Computed values

With DFT-HSE06, we obtain for GaPSe$_{4}$ in P$\bar{4}$2c, No. 112 a theoretical bandgap of 2.18 eV.